Task: estimate the G0W0@ωB97X-D3(BJ)//ωB97X-D3(BJ) result for gaseous BF3(PMe3) (name: trifluoro(trimethylphosphine)boron) (remark: not checked against measurements).
Answer: binding energy of occupied level 14 (counted from the highest, with levels of like energy grouped) 23.6 eV, binding energy of occupied level 15 (counted from the highest, with levels of like energy grouped) 25.6 eV, binding energy of occupied level 16 (counted from the highest, with levels of like energy grouped) 35.6 eV and binding energy of occupied level 17 (counted from the highest, with levels of like energy grouped) 36.7 eV